With HSE12, we obtain for As1 Rb1 Sn1 (space group R3m, rhombohedral) a volume of 33.6 Å³/atom. With GGA-PBEsol, we obtain for Li2InAlSeS3 (space group Cm) a volume of 21.5 Å³/atom. With Stillinger-Weber (force field), we obtain for Cd3 S2 Se4 Zn3 (space group P3m1, trigonal) a volume of 24.2 Å³/atom. With r²SCAN, we obtain for ordered Sc0.5In0.5N (space group R-3m, rhombohedral) a hole mass (harmonic mean over directions) of 0.422 m_e. With PET-MAD-S 1.6 (machine-learned potential), we obtain for ordered In1.5Al1.5NSb2 (space group P3m1, trigonal) a lowest optical phonon at the zone centre (negative if imaginary) of -129.9 cm⁻¹. With r²SCAN, we obtain for GeS2 (space group I-42d) (+1.2% biaxial strain in the (110) plane) (remark: without LO-TO splitting) a highest zone-center phonon frequency of 401 cm-1. Calculations on Ag3BiS4 (space group I-42m) with r²SCAN yield a density of states within about 0.2 eV of the Fermi level of 0.415 states/eV per atom. With GGA-PBEsol, we obtain for dihafnium silicide (Hf2Si) (space group I4/mcm, tetragonal) (-2% uniaxial strain along [110]) (remark: without LO-TO splitting) a highest zone-center phonon frequency of 360 cm-1. Calculations on Cu3 In1 Mg4 (space group P4/mmm, tetragonal) with PET-OMAD-S (machine-learned potential) (remark: doubtful: it relaxed to a cell whose proportions differ from the given one's by over 8%) yield a bulk modulus of 63 GPa. With GGA-PBEsol, we obtain for Ag1 Be2 Ga1 Se4 (space group I-42m, tetragonal) a lowest optical phonon at the zone centre (negative if imaginary) of 64.46 cm⁻¹, a mean electronic relative permittivity of 7.726 and a long-wavelength refractive index (mean over directions) of 2.780. With HSE, we obtain for Co1 Ge2 Hf2 Pt1 (space group P3m1, trigonal) a theoretical band gap of 0.00 eV. With HSE, we obtain for lutetium oxyselenide (Lu2O2Se) (space group P-3m1, trigonal) a theoretical band gap of 3.03 eV.